| crystal | symmetry | system | functional | remark | result |
|---|---|---|---|---|---|
| tetragonal AgRbF$_3$ | I4/mcm, no. 140 | - | DFT (r2SCAN) | - | plasmonic quality factor −ε$_1$/ε$_2$ at 633 nm 1.7; solar absorptivity of the opaque material 38 % |
| F-43m GaAs(100) on P-4m2 InGaP2(001) [zincblende (100)], fit 4 | - | - | r2SCAN+rVV10 | - | work of separation 2.51 J m-2 |
| hexagonal AlTi$_3$C$_2$ | P6$_3$/mmc, no. 194 | - | r2SCAN0 | - | heat of formation -0.93 eV/atom |
| triclinic Na$_2$KP$_3$O$_9$ | P-1, no. 2 | substitutional N impurity at the O site, 2i site at (0.15, 0.87, 0.35), under the growth conditions most favorable for the defect | r2SCAN with HSE06 band edges | - | formation energy for E$_F$ in the middle of the band gap 1.13 eV |
| I4mm Pb2ZrTiO6(100) [perovskite (110)] on Pm-3m CsPbF3(110) | - | - | r2SCAN+rVV10 with HSE06 band edges | - | electron barrier from CsPbF$_3$ into Pb$_2$ZrTiO$_6$ 0.14 eV |
| triclinic V$_2$RhAg$_2$Se$_6$ | P-1, no. 2 | - | DFT (r2SCAN) | - | net spin moment 0.27 μB per atom |
| trigonal Ge$_2$Sb$_2$Se$_5$ | P-3m1, no. 164 | - | HSE06+SOC | - | a-axis Seebeck coefficient α$_a$ (undoped, T = 600 K) -3 uV/K; a-axis Seebeck coefficient α$_a$ (undoped, T = 900 K) 2 uV/K |
| cubic FeFr$_2$Cl$_6$ | Fm-3m, no. 225 | - | hybrid DFT (HSE06) | - | computed E$_{gap}$ 0.26 eV |
| trigonal FeAcIO$_6$ | P312, no. 149 | - | r2SCAN shifted to the HSE06 gap | - | direct absorption coefficient at 589 nm 19 per μm |
| MnPdSi | Pnma | - | r2SCAN+SOC | - | magnetic anisotropy constant K 0.25 MJ/m³; magnetocrystalline anisotropy energy 0.067 meV per magnetic atom; magnetic anisotropy field H$_K$ 0.71 T; dimensionless magnetic hardness (κ) 0.63; theoretical maximum energy product 160 kJ/m³ |
| orthorhombic RhCaBa$_2$ | Immm, no. 71 | - | r2SCAN+rVV10 | - | elastic stiffness C23 5.7 GPa |
| CuAu2InTe4 | I-42m | 197Au Mössbauer spectrum | r2SCAN+rVV10 | - | Au quadrupole splitting -0.47 mm/s; main component V$_{zz}$ of the EFG tensor at Au -4.43 ×10²¹ V/m²; η$_Q$(Au) 0.00 |
| Ge2TeSe | Pm | F on Se's site | hybrid DFT (HSE06) | - | acceptor ionization energy (-1/0) 0.00 eV; (-1/0) charge transition level below the CBM 0.20 eV |
| monoclinic AlCdCuTe$_3$ | Cm, no. 8 | - | GW (G0W0@r2SCAN) | - | computed direct gap E$_g$^dir 1.67 eV; computed SOC-corrected band gap 1.58 eV; computed direct band gap with SOC 1.58 eV |
| ScPtCuAu | I-4m2 | 197Au Mössbauer spectrum | DFT (r2SCAN) | - | Au quadrupole splitting 1.21 mm/s; main component V$_{zz}$ of the EFG tensor at Au 11.4 ×10²¹ V/m²; η$_Q$(Au) 0.00 |
| triclinic FeO$_2$F$_2$ | P-1, no. 2 | - | r2SCAN+U+rVV10 | - | hole effective mass along the b axis 14 mₑ |
| rhombohedral VTi$_3$Te$_8$ | R-3m, no. 166 | - | r2SCAN+SOC | - | V orbital moment for magnetization along [110] -0.028 μ_B |
| SrMg5Sb4 | P-3m1 | holes | r2SCAN+SOC | The undoped crystal's own electrons and holes change the coefficient by 10 μV/K or more up to 10¹⁸ per cm³ at 600 K and up to 10¹⁹ at 900 K, and the second set's often at heavier doping and lower temperature too. Those values hang on the gap, and on giving electrons and holes the same relaxation time. r2SCAN usually makes a gap too narrow. HSE06 gives these bands a gap of 0.71 eV | maximum power factor divided by relaxation time at 600 K 9.9 ×10¹⁰ W/(m K² s); maximum power factor divided by relaxation time at 900 K 18 ×10¹⁰ W/(m K² s) |
| rhombohedral AuPt$_2$B | R-3m, no. 166 | - | DFT (r2SCAN) | - | main component V$_{zz}$ of the EFG tensor at Pt -9.14 ×10²¹ V/m²; η$_Q$(Pt) 0.00; main component V$_{zz}$ of the EFG tensor at Au -18.4 ×10²¹ V/m²; η$_Q$(Au) 0.00; Au quadrupolar coupling magnitude 244 MHz; Au NQR frequency ν$_{NQR}$ (highest line) 122 MHz |
| KTlHg2Cl8 | P-1 | - | r2SCAN+rVV10 | - | main component V$_{zz}$ of the EFG tensor at Hg -47.4 ×10²¹ V/m²; η$_Q$(Hg) 0.32; Hg quadrupolar coupling magnitude 444 MHz; Hg NQR frequency ν$_{NQR}$ (highest line) 226 MHz |
| monoclinic ZrO2 | P21/c | Cl on O's site next to Ge on Zr's site | hybrid DFT (HSE06) | - | E$_b$ for Fermi energy at the conduction band edge (energy released on pairing) 0.50 eV |
| trigonal IrGaYO$_6$ | P-31c, no. 163 | - | DFT (r2SCAN) | - | net spin moment 0.00 μB per atom |
| Cu2IrO5 | C2/c | - | DFT (r2SCAN) | - | Ir quadrupolar coupling magnitude 331 MHz; Ir NQR frequency ν$_{NQR}$ (highest line) 171 MHz |
| monoclinic GaZnCuSe$_3$ | Cm, no. 8 | - | GW (G0W0@r2SCAN) | - | computed direct gap E$_g$^dir 1.27 eV; computed SOC-corrected band gap 1.26 eV; computed direct band gap with SOC 1.26 eV |
| monoclinic VFeNaS$_3$ | P2$_1$/m, no. 11 | - | hybrid DFT (HSE06) | - | computed E$_{gap}$ 1.63 eV |
| monolayer Sb$_2$Te$_3$ stacked on monolayer BiBrTe | - | - | r2SCAN+rVV10 with HSE06 band edges | this method failed a lab check: barrier for holes | hole barrier from BiBrTe into Sb$_2$Te$_3$ -0.668 eV |
| rhombohedral PtRh$_2$Ni$_6$La$_3$ | R-3m, no. 166 | - | DFT (r2SCAN) | - | main component V$_{zz}$ of the EFG tensor at Pt -39.4 ×10²¹ V/m²; η$_Q$(Pt) 0.00 |
| cubic Ir$_5$AuS$_8$ | F-43m, no. 216 | - | DFT (r2SCAN) | - | main component V$_{zz}$ of the EFG tensor at Au 0.00 ×10²¹ V/m² |
| FrCaBO3 | P213 | at 300 K | DFT (r2SCAN) | - | phonon thermal conductivity (κ$_{ph}$) 1.5 W/(m K); κ$_L$ (isotopically pure) 1.5 W/(m K); lattice thermal diffusivity 0.92 mm²/s; heat-capacity-weighted anharmonic phonon linewidth as a percentage of frequency 2.8 |
| orthorhombic AuYBaS$_3$ | Cmcm, no. 63 | Y monovacancy | hybrid DFT (HSE06) | By its imaginary polar vibration the perfect crystal would distort at 0 K, and these numbers are for the undistorted form | (-2/-1) charge transition level above the VBM 0.52 eV; (-2/-1) charge transition level below the CBM 1.96 eV |
| triclinic In$_2$Be$_2$HgCl$_6$ | P-1, no. 2 | - | r2SCAN+rVV10 | - | main component V$_{zz}$ of the EFG tensor at In -5.47 ×10²¹ V/m² |
| theta-Al$_2$O$_3$ | - | substitutional vanadium impurity at the Al site, 4i Wyckoff site with reduced coordinates (0.34, 0, 0.18) | r2SCAN with HSE06 band edges | further charges may be stable | (+1/+2) charge transition level above the VBM 1.00 eV; (+1/+2) charge transition level below the CBM 5.56 eV; (0/+1) charge transition level above the VBM 2.58 eV; donor ionization energy (0/+1) 3.99 eV; acceptor ionization energy (-1/0) 4.83 eV; (-1/0) charge transition level below the CBM 1.73 eV |